Calculated properties

1. beta-Ga₂O₃, Fe-Al pair (Fe(Ga)–Al(Ga)), charge 0, spin 5/2, on the Ga site with 6 O at a mean 2.00 Å and the Ga site with 6 O at a mean 2.00 Å, about C1 symmetry, nucleus: O with 2 Ga at 1.83 to 1.95 Å and 1 Fe at 1.96 Å, 1.96 Å from the atom with the most spin: hybrid DFT (HSE06) smallest-magnitude principal value of the ¹⁷O hyperfine tensor -9.42 MHz, ¹⁷O A-tensor eigenvalue of intermediate magnitude -12.0 MHz, largest-magnitude principal value of the ¹⁷O hyperfine tensor -18.3 MHz, core correction A1c to the ¹⁷O Fermi-contact hyperfine coupling 3.54 MHz
2. monoclinic HfO2 in P21/c, Br on O's site, charge 0, spin 1/2, on the O site with 3 Hf at a mean 2.08 Å, about C1 symmetry, nucleus: O with 4 Hf at 2.12 to 2.21 Å, 2.12 Å from the atom with the most spin: hybrid DFT (HSE06) smallest-magnitude principal value of the ¹⁷O hyperfine tensor 2.56 MHz, ¹⁷O A-tensor eigenvalue of intermediate magnitude 3.89 MHz, largest-magnitude principal value of the ¹⁷O hyperfine tensor -5.88 MHz, core correction A1c to the ¹⁷O Fermi-contact hyperfine coupling 0.87 MHz
3. alpha-Al2O3 in R-3c, Ru on Al's site, charge 0, spin 1/2, about C3 symmetry, nucleus: O with 3 Al at 1.85 to 2.02 Å and 1 Ru at 2.03 Å, 2.03 Å from the atom with the most spin, mean of 3 alike: hybrid DFT (HSE06) smallest-magnitude principal value of the ¹⁷O hyperfine tensor 2.55 MHz, ¹⁷O A-tensor eigenvalue of intermediate magnitude 3.92 MHz, largest-magnitude principal value of the ¹⁷O hyperfine tensor -8.78 MHz, core correction A1c to the ¹⁷O Fermi-contact hyperfine coupling 1.79 MHz